Simulation summary

* [Sn(C2H4NO2)2] in aqueous solution, pyramidal, with the ion at the apex, singlet, ligand bound by 2 amine N and 2 carboxyl O; ligand, in any protonation state: glycinate: ωB97M-V/SMD//B3LYP-D4 with 12 explicit outer waters total IAO charge on the outer water molecules -0.09 e
* amorphous SiO2 surface bearing 1.4 free OH groups per square nanometer, etch step (*O)2Si(OH)2 + H2O(g) → (*O)Si(OH)3 + *OH (H2O breaking the Si-O back bond; once the site has reacted with 1 H2O), at the Si atom initially coordinated to four O atoms at 1.61, 1.63, 1.63 and 1.64 Å, breaking the 1.61 Å bond, 1.45 nm² supercell: r2SCAN+rVV10 (remark: not checked against measurements; one patch of a glass that a learned potential made; one site of one small amorphous model; the surface is metastable, as it has a lower form) adsorption energy E_ads before reaction (negative = exothermic) -0.73 eV, reaction energy from separated reactants to product -0.44 eV, reaction energy from separated reactants to product at the most favorable site found -0.72 eV
* the aqueous cleavage of the Si-O bond of SiF3-OSiH3 (a cluster model of SiO2) by water, no further explicit waters, etchant at 1 mol/L, associative path: B3LYP-D4/C-PCM (remark: this method missed its lab check) Gibbs free energy increase at 25 °C between the two points that define the ωB97M-V barrier 116.5 kJ mol⁻¹
* bilayer of α-In2Se3-type Ga2Te3 (fourfold side down) on α-In2Se3-type Ga2Te3 (fourfold side up) in AcBbA BaAcB stacking, stacking written from the bottom layer up, anion sites capitalized: DFT-LDA (remark: not checked against measurements; rough, as the gap is nearly or fully closed; a layer's own planes slip at some shifts, so it may keep its form only by symmetry) vertical distance between the nearest atomic planes of adjacent layers 3.302 Å, interlayer shear frequency ω_S in the rigid-layer model 11.5 cm-1, interlayer breathing mode of rigid layers 20.7 cm-1
* reaction Cu(Cp)* + H* → Cu* + CpH* on Al/Cu-terminated η2-CuAl(001) (axes b < c < a): optB88-vdW//rev-vdW-DF2 (remark: this method puts whole depositions too far uphill) reaction energy at infinite separation of the adsorbed species -0.23 eV
* 4H-SiC(000-1) with one H per top C atom, after an uptake of 1.0 O nm⁻², removal of one surface atom as SiO(g), 0.98 nm² slab cell: r2SCAN+rVV10 (remark: not checked against measurements; a rebuilt layer, which a real surface needn't reach; an upper bound; on the hexagonally stacked one of this polytype's two terraces) removal energy at the easiest site found, with any ligands taken from the surface 9.15 eV
* wurtzite gallium(III) nitride (P6_3mc), phosphorus-on-nitrogen substitution complexed with an iron-on-gallium substitution, charge 0, spin 5/2, about C3v symmetry, nucleus: Ga with 4 N at 1.93 to 1.96 Å, 2.94 Å from the atom with the most spin, mean of 3 alike: hybrid DFT (HSE06) (remark: the isotropic part lacks core polarization) A_iso(⁶⁹Ga) 6.57 MHz, ⁶⁹Ga anisotropic hyperfine parameter b (A∥ = a + 2b) 0.88 MHz
* gaseous YCl2(NiPr2)⁻, doublet, rearranged, anion of: dichloro(diisopropylamido)yttrium: ωB97X-D3(BJ) minimum internuclear distance r_min(Y–Cl) 2.534 Å, R_Y–N 2.140 Å
* cuprite dicopper oxide, copper vacancy complexed with a sodium-on-copper substitution, charge -1, atom: O with 3 Cu at 1.82 to 1.83 Å and 1 Na at 2.26 Å, 1.7 Å from the defect: PBEsol ΔSCF on r2SCAN geometries (remark: such values missed their lab check) binding-energy shift of the O 1s photoemission peak from its position in the defect-free material -1.39 eV
* W/o-Hf0.5Zr0.5O2/W stack in short circuit ((001)-oriented Pca2_1 film, (110)-oriented metal), 8-cation-plane ordered-alloy film, bcc W electrodes strained to the film's in-plane lattice, abrupt monodomain model, P referenced to cubic fluorite, top electrode's interfacial plane replaced by Pt: RPBE on r2SCAN+rVV10 geometries (remark: not checked against measurements; an electrode reconstructed; such voltages were far off in lab checks, mostly with the wrong sign) V_bi at D = 0 (top electron barrier minus bottom) 0.66 V
* Y on W's site in amorphous W36Si14N50, mean over sites: PBEsol on r2SCAN geometries (remark: not checked against measurements; a learned potential made the glass; sites were chosen for an easy hop of the host's atom) energy barrier for hopping into an adjacent W vacancy 1.16 eV
* (Zn, Mo)-codoped w-GaN with Zn on 37.5% and Mo on 12.5% of cation sites, zero stress, one Ga24Zn18Mo6N48 special quasirandom structure (SQS): hybrid DFT (HSE06) (remark: not checked against measurements; only r2SCAN+rVV10 found the lowest electronic state) longitudinal acoustic velocity along c (open circuit) 6.39 km s⁻¹
* (0001) surface of β-Si3N4 bearing 6.0 NH2 and 6.0 NH per square nanometer, band of the rock of NH2 bonded to Si (mixed with the motion of the slab's own bonds; 7 modes per cell) at the reacting site before the step N-H* + HfI4 → N-HfI3* + HI, 1.5 nm² per periodic cell: DFT (PBEsol) (remark: such values missed their lab check in r2SCAN+rVV10) intensity-weighted mean harmonic frequency 877 cm-1
* InGaZnO4 with an amorphous structure, O atom (neighbours Ga at 1.92 Å (which has 5 O), In at 2.18 Å (4 O), In at 2.35 Å (6 O), In at 2.36 Å (6 O); 4.12 Å from the defect) at an O vacancy with one H 2.5 Å away (charge 0; as H on metal; the missing O was bonded to 2 In and 2 Zn; the metals nearest to the vacant site are In at 2.3 Å, Zn at 2.4 Å, Zn at 2.4 Å, In at 2.8 Å and Zn at 2.9 Å): LAK on r2SCAN geometries (remark: a learned potential made the glass; it may ionize in a larger cell; this form is never the stable one in HSE06) N_s↑ − N_s↓ in the atom's PAW sphere 0.013 electrons, spin-up minus spin-down p occupancy of the atom's PAW sphere 0.052 electrons
* hydroxyl-covered monoclinic HfO2(-111) with OH densities of 2.3 nm⁻² (terminal) and 2.3 nm⁻² (bridging), Al atom (bonded to 3 N, and to O of the surface) of intact adsorbed Al(NMe2)3, coverage 0.76 × 10¹⁴ cm⁻²: r2SCAN ΔSCF on r2SCAN+rVV10 geometries (remark: its lab check passed, but had no case like this; its calibration, in a metal, may not carry over) BE(Al 2p3/2) relative to E_vac of the surface prior to adsorption (single-line experimental calibration) 78.33 eV
* Mn_Al at the Σ11 (113)[1-10] symmetric tilt boundary in L1_2-ordered Al3Sc, solute on the Al site 2.5 Å away from the interface plane, boundary area of 1.11 nm² per solute atom: DFT (r2SCAN) (remark: not checked against measurements) energy change on moving the solute from a substitutional site in bulk Al3Sc to the segregation site 0.11 eV
* planar-constrained hexagonal h-GaN with 4.17% of the cations replaced by Mg and 2.08% by Ta, zero stress, one Ga45Mg2TaN48 special quasirandom structure (SQS): DFT (r2SCAN) (remark: not checked against measurements) unit-cell parameter a 3.318 Å, lattice constant c 4.727 Å
* polar orthorhombic Hf0.25Zr0.75O2 (space group 29) with a cation-site Ti fraction of 6.25%, zero external stress, one Zr23Hf7Ti2O64 SQS supercell, one domain, index 1 for the long axis and 3 for the polar axis, pointing along P relative to fluorite: r2SCAN+rVV10 (remark: not checked against measurements) elastic modulus C44 87 GPa, elastic modulus C55 82 GPa, elastic modulus C66 125 GPa
* aluminium nitride (P6_3mc), Co replacing Al at a screw-type threading dislocation with a c-type Burgers vector, screw dislocation, b = [0001], line parallel to b, lowest-energy core configuration found, 1 defect per 10.0 Å of dislocation length: dielectric-dependent r2SCAN hybrid on r2SCAN geometries (remark: the same calculation in r2SCAN missed its lab check in Si) segregation energy to the dislocation for charge state -1, sign chosen so that positive means attraction 1.10 eV
* the gas-phase reaction WH2Cp2 → WH2Cp + Cp: a collision-limit estimate on CCSD(T)//PBE0-D3(BJ) with Lindemann falloff (remark: not checked against measurements; a ground state's spin is unsure; the products need a change of spin) log10 of an upper bound on the rate constant in s⁻¹ at 300 °C, in 100 Pa of N2 -26.8
* P in the core of the Σ13 (510)[001] STGB in FCC Cu, solute in place of Cu, solute density per area 1.02 nm⁻²: r2SCAN + Landauer transport (remark: this method missed its lab check on pure metals' clean boundaries; may not be converged) increase in resistance-area product over the clean boundary 0.092 fΩ m², area-specific resistance 0.204 fΩ m², average probability of electron reflection 18.7 %, Landauer conductance per unit area 0.9178 ×10¹⁵ S/m²
* the reaction RuCp2* → Ru(Cp)* + (Cp)* on Al-terminated RuAl(100) precovered with 6.2 CH3 per nm², 1.61 nm² cell: harmonic transition-state theory on optB88-vdW//rev-vdW-DF2 (remark: the same calculation in rev-vdW-DF2 missed its lab check on clean surfaces' barriers; the saddle has no imaginary mode on a rigid slab; a lower path may have been missed; DFT didn't follow the whole path; may be too fast, as any rise to the separated fragments isn't counted) base-10 logarithm of the forward reaction rate constant in s⁻¹ at 200 °C -10.1, base-10 logarithm of the forward reaction rate constant in s⁻¹ at 300 °C -6.1, base-10 logarithm of the forward reaction rate constant in s⁻¹ at 400 °C -3.4, log10 of the reactive sticking probability at 300 °C, assuming no blocking by the layer -16.2
* hafnium zirconate (Pc), gold-on-hafnium substitution, total magnetic moment 1 μB for q = -4 and 0 μB for q = -5, metastable configuration at q = -4: DFT (r2SCAN) (remark: one charge is never the lowest (negative U); it has rearranged away from the named sites; an unsure charge correction; such values missed their lab check) luminescence band width at 0 K for capture of an electron by the defect with charge -4 0.47 eV
* clean Si(001)-(2×1) with its surface layer replaced by P, neutral Te atom on Si's site, in-plane supercell area 2.36 nm²: RPBE//r2SCAN+rVV10 (remark: r2SCAN+rVV10 missed its lab check; includes a rearrangement of the surface) ΔE(9→4) between dimer rows, negative when favorable -0.33 eV
* a single Zr adatom on Au(111): RPBE (remark: the same calculation in r2SCAN+rVV10 missed its lab check on barriers; the adatom is metastable, as it's lower once it enters or rearranges the surface) E_d (hopping, easiest direction) 0.035 eV, activation barrier for atomic exchange between the adatom and the surface layer 0.079 eV
* indium zinc oxide (amorphous, 1 In per 2 Zn), Zn atom (bonded to 3 O; to 4 O without the defect; 1.56 Å from the defect) at an O vacancy (charge 0; the missing O was bonded to 4 Zn; nearest metals Zn at 1.6 Å, Zn at 1.7 Å, Zn at 1.8 Å, Zn at 2.4 Å and Zn at 3.4 Å): HSE06 on r2SCAN geometries (remark: such values missed their lab check; a learned potential made the glass) nuclear quadrupole coupling constant C_Q of ⁶⁷Zn 15.8 MHz
* a single Al adatom on Al(111) with W in a quarter of its top layer: RPBE (remark: the same calculation in r2SCAN+rVV10 missed its lab check on metal adatoms; the added element's arrangement is assumed) adsorption energy relative to the free atom (negative = bound) -2.582 eV
* bare (110)-oriented Mo, band of the Mo-O stretch of O bonded to C and three Mo (mixed with the skeletal bend at Mo bonded to 10 Mo and O; the lower in wavenumber of 2 such; one mode per cell) at the reacting site before the step OMe* → O* + CH3* (earlier: OMe is adsorbed alone), 1.1 nm² per periodic cell: rev-vdW-DF2 (remark: not checked against measurements) infrared intensity I_⊥ (per cell, field perpendicular to the surface plane) 0.1 km/mol
* HfSiO4 (I41/amd), La on Hf's site next to interstitial H, charge +2, spin 1, about C1 symmetry, nucleus: Hf with 8 O at 2.03 to 2.30 Å, 2.09 Å from the atom with the most spin: hybrid DFT (HSE06) (remark: the defect's images may have set the spin's place; the isotropic part lacks core polarization) ¹⁷⁷Hf principal hyperfine coupling constant (smallest in magnitude) -8.43 MHz, intermediate-magnitude principal value of the ¹⁷⁷Hf hyperfine tensor -8.92 MHz, largest-magnitude principal value of the ¹⁷⁷Hf hyperfine tensor -9.60 MHz
* a Si dangling bond (backed by two Si and one Ge) near the interface of SiO2 on Si0.5Ge0.5(001) strained to Si, 0.8 Å into the Si0.5Ge0.5 from interface 2, total charge 0, reaction: Si-H + H′2 → Si-H′ + HH′: r2SCAN + harmonic transition-state theory (remark: one path at one site in one model; only H's modes are counted; no tunnelling; the same calculation in HSE06 missed its lab check) forward H/D kinetic isotope effect at 125 °C 2.5, forward H/D kinetic isotope effect at 400 °C 2.2, H/D KIE for the reverse step at 125 °C 2.8, H/D KIE for the reverse step at 400 °C 2.3
* tetragonal Hf0.5Zr0.5O2:Ge,Ce (P42/nmc, 6.25% Ge and 6.25% Ce relative to all cations), zero stress, one Hf14Zr14Ge2Ce2O64 special quasirandom structure (SQS): DFT (PBEsol) (remark: not checked against measurements) average ion-clamped dielectric constant ε_∞ 5.53
* Mg substituting for Cu at the (112)[1-10] symmetric tilt grain boundary in θ-CuAl2, one solute atom per 0.83 nm²: DFT (r2SCAN) (remark: not checked against measurements; the fracture surfaces are metastable) Rice-Wang change in work of separation per solute atom, solute left in its as-cleaved position (negative if embrittling) -0.51 eV, change in the Griffith work of interfacial separation due to the solute (solute left at the site where cleavage finds it) -0.10 J m⁻², free-surface segregation energy ΔE_seg^FS in CuAl2, relative to the solute on a substitutional bulk site, with the solute where cleavage leaves it (negative = segregation favored) -1.52 eV